Calculated properties

r2SCAN+rVV10 predicts that orthorhombic KGe₃As₃ in Pnma, orthorhombic has a cell volume per atom of 25.3 Å³/atom.
r2SCAN+rVV10 predicts that tetragonal Sr₄BiAs₂ in I4̄2d, tetragonal has a cell volume per atom of 32.1 Å³/atom.
r2SCAN+rVV10 predicts that monoclinic Tl₂Mg₂US₆ in C2/m, monoclinic has an energy above the convex hull of 46 meV/atom, a cohesion energy of 4.19 eV per atom, a density of 5.42 g/cm3 and a formation enthalpy with spin-orbit coupling of -1.199 eV per atom.
DFT-r2SCAN gives cubic Ga₄SnBi in F4̄3m, cubic a mean Ga Bader volume of 19.3 Å³, a mean Sn Bader volume of 26.4 Å³ and a mean Bi Bader volume of 28.5 Å³.
DFT-r2SCAN gives tetragonal Pd₁₅InBi₄ in P4/mmm, tetragonal a cell volume per atom of 17.0 Å³/atom.
DFT-r2SCAN gives monoclinic Zr₂Mn₃Ge in C2/m, monoclinic a cell volume per atom of 16.5 Å³/atom.
r2SCAN+rVV10 gives Ba2SnSbSe5 in Cmc21 an E_form of -1.29 eV per atom.
DFT-r2SCAN predicts that trigonal Fe₇Co₂ in P3̄m1, trigonal has a bulk resistivity times mean free path along the axis where the product is largest of 12.1 ×10⁻¹⁶ Ω m² and a degree of spin polarization of the current of 68 %.